DFT results

crystal  symmetry  method  result
Y₂ON  C2/c  r2SCAN  volume per atom 14.2 Å3/atom
Sr₂AuGe₂Si  Fmmm  r2SCAN  absorption cross section per particle volume (C_abs/V) for a small sphere immersed in water, 400 to 700 nm 11 μm²/μm³; absorption cross section per particle volume (C_abs/V) for a small sphere immersed in water, 700 to 1350 nm 7.0 μm²/μm³
RaCuP2O7  P-1  r2SCAN  calculated Eg 1.85 eV
C₄H₁₄F₆N₈S₂Si  P1̄  r2SCAN+rVV10  number of 1s electrons per hydrogen atom in filled states 0.5; normalized first moment of the occupied H 1s projected density of states about the VBM -8.16 eV; number of 3p electrons per sulfur atom in filled states 4.4; normalized first moment of the occupied S 3p projected density of states about the VBM -1.17 eV; number of 2p electrons per fluorine atom in filled states 5.7; normalized first moment of the occupied F 2p projected density of states about the VBM -4.47 eV
La₂MgCo  P4/mmm  r2SCAN  density of states at the Fermi level 0.64 per eV per atom
BaAu₄In₂  I4/mmm  r2SCAN  absorption cross section per particle volume (C_abs/V) for a small sphere immersed in water, 400 to 700 nm 18 μm²/μm³; absorption cross section per particle volume (C_abs/V) for a small sphere immersed in water, 700 to 1350 nm 3.7 μm²/μm³
AgSn₄Te₅  I4/mmm  r2SCAN+rVV10  reflectance (λ = 450 nm) 68 %; reflectance (λ = 550 nm) 70 %; reflectance (λ = 633 nm) 68 %; reflectance (λ = 650 nm) 68 %
C12H10CuN12  P-1  r2SCAN+rVV10  hole effective mass at 11° from the b axis 2.7 mₑ; hole effective mass at 15 degrees from the direction perpendicular to the bc plane 7.5 mₑ
TiNb₂Zn₆  P6/mmm  r2SCAN  EFG Vzz (Ti) -8.71 ×10²¹ V/m²; η of the EFG at Ti 0.00; Ti NQCC (absolute value) 52.0 MHz; highest NQR transition frequency for Ti 11.1 MHz; EFG Vzz (Nb) -19.9 ×10²¹ V/m²; η of the EFG at Nb 0.00
SrCa₄Pt₂  P2₁/m  r2SCAN  density of states at the Fermi level 0.42 per eV per atom
CaCu2S2  P-3m1  r2SCAN shifted to the HSE06 gap  static refractive index n(0) 2.61; optical permittivity ε_opt 6.80; refractive index n (λ = 589 nm) 2.81; Δn (long-wavelength limit) 0.053; birefringence at 589 nm 0.071; photon energy at which the direct absorption coefficient reaches 1 μm⁻¹ 2.52 eV
RhPd7  Fm-3m  r2SCAN  B 184 GPa